First-principles data

diamond cubic silicon, Se–Ga defect pair (Se_Si–Ga_Si), charge 0, spin 1/2, about C3v symmetry, nucleus: Si with 4 Si at 2.36 Å, 4.49 Å from the atom with the most spin, mean of 3 alike by DD-PBE0 on HSE06 geometries (remark: probably depends on the cell's size) → Voronoi spin population of the atom 0.001 electrons
monoclinic HfO2 in P21/c, Si on Hf's site next to interstitial Cu, charge 0, spin 1/2, about C1 symmetry, nucleus: Si with 3 O at 1.64 to 1.67 Å, 1 Cu at 2.16 Å and 1 Hf at 2.85 Å, part of the defect, 2.16 Å from the atom with the most spin by r2SCAN on HSE06 geometries → Voronoi spin population of the atom 0.285 electrons